Calculated properties

With r2SCAN on HSE06 geometries, we obtain for Os on Al's site in α-Al2O3 (space group R-3c) (charge +1, spin 1, about C1 symmetry, nucleus: Os with 6 O at 1.94 to 2.02 Å, part of the defect and with the most spin) (remark: transition-metal guests' couplings missed their lab check; not fully relaxed; the orbital term is left out, and may be large; the isotropic part lacks core polarization; in a test radical the isotropic part was over 25% off the all-electron value) an axial part b of the ¹⁸⁹Os hyperfine interaction (A∥ = a_iso + 2b) of 39.3 MHz.
Calculations on substitutional Os on the Ga site (Os(Ga)) in gallium mononitride (GaN) (charge 0, spin 1/2, about Cs symmetry, nucleus: Os with 4 N at 1.98 to 2.07 Å, part of the defect and with the most spin) with HSE06 (remark: transition-metal guests' couplings missed their lab check; the orbital term is left out, and may be large; the isotropic part lacks core polarization; in a test radical the isotropic part was over 25% off the all-electron value) yield an axial part b of the ¹⁸⁹Os hyperfine interaction (A∥ = a_iso + 2b) of 91.4 MHz.